Computed values

| compound | case | theory | remark | result |
|---|---|---|---|---|
| gaseous PtOBr | name: bromooxoplatinum | r2SCAN-D4//ωB97X-D3(BJ) | not checked against measurements | vertical detachment energy of the anion 3.77 eV |
| gaseous Fe(O2CH) | name: (formato)iron | B2GP-PLYP-D3(BJ)//ωB97X-D3(BJ) | not checked against measurements | vertical detachment energy of the anion 1.30 eV |
| gaseous IrClBr3 | name: tribromochloroiridium | r2SCAN-D4//ωB97X-D3(BJ) | not checked against measurements | vertical detachment energy of the anion 4.12 eV |
| gaseous InMe3(PMe3) | name: trimethyl(trimethylphosphine)indium | ωB97M-V//ωB97X-D3(BJ) | not checked against measurements; the ion is at best metastable | vertical electron detachment energy of the weakly bound anionic fragment complex 1.13 eV |
| gaseous VI | name: vanadium monoiodide | ωB97M-V//ωB97X-D3(BJ) | not checked against measurements; a ground state's spin is unsure; probably a little low, as the bonds to iodine come out too short | vertical detachment energy of the anion 1.31 eV |
| gaseous RuMeCl | name: chloro(methyl)ruthenium | CCSD(T)//ωB97X-D3(BJ) | not checked against measurements | vertical detachment energy of the anion 2.17 eV |
| gaseous Al(Me-amd) | name: (N,N'-dimethylacetamidinato)aluminium | r2SCAN-D4//ωB97X-D3(BJ) | not checked against measurements; the ion is at best metastable | vertical detachment energy of the anion 0.56 eV |
| gaseous W(OH)2 | name: dihydroxotungsten | PBE0-D3(BJ)//ωB97X-D3(BJ) | not checked against measurements | vertical detachment energy of the anion 1.10 eV |
| gaseous RuF2(OH) | name: difluoro(hydroxo)ruthenium | B2GP-PLYP-D3(BJ)//ωB97X-D3(BJ) | not checked against measurements; a ground state's spin is unsure; not a one-electron transition, so may not be a spectrum's first strong band | vertical detachment energy of the anion 3.18 eV |
| gaseous Ir(thd)(CO) | name: carbonyl(2,2,6,6-tetramethyl-3,5-heptanedionato)iridium | r2SCAN-D4//ωB97X-D3(BJ) | not checked against measurements; an electronic state is unsure | vertical detachment energy of the anion 2.34 eV |
| gaseous Zr(NEtMe) | name: (ethylmethylamido)zirconium | r2SCAN-D4//ωB97X-D3(BJ) | not checked against measurements | vertical detachment energy of the anion 0.66 eV |
| gaseous Sc(SH) | name: (sulfanyl)scandium | PBE0-D3(BJ)//ωB97X-D3(BJ) | not checked against measurements | vertical detachment energy of the anion 1.06 eV |
| gaseous ZrF(NMe2) | name: (dimethylamido)fluorozirconium | ωB97M-V//ωB97X-D3(BJ) | not checked against measurements | vertical detachment energy of the anion 0.79 eV |